First-principles data

α-cristobalite SiO2(101) at a single-silanol coverage of 4.9 groups/nm², etch step (*O)3Si(SH) + HF(g) → (*O)2SiF(SH) + *OH (HF breaking the Si-O back bond), cell area 1.63 nm²; transition-state theory on HSE06-D3(BJ)//r2SCAN+rVV10 with a CCSD(T) cluster correction (remark: r2SCAN+rVV10 missed its lab check on barriers); log₁₀ of the barrier-crossing rate (s⁻¹ per free site) from the gas phase at 25 °C and 1 Torr: -15.0; log₁₀ of the barrier-crossing rate (s⁻¹ per free site) from the gas phase at 250 °C and 1 Torr: -7.7; log₁₀ of the barrier-crossing rate (s⁻¹ per free site) from the gas phase at 600 °C and 1 Torr: -3.7; log10 of the rate constant in s⁻¹ for reaction from the adsorbed state at 25 °C: -13.0; log10 of the rate constant in s⁻¹ for reaction from the adsorbed state at 250 °C: -2.3; log10 of the rate constant in s⁻¹ for reaction from the adsorbed state at 600 °C: 3.3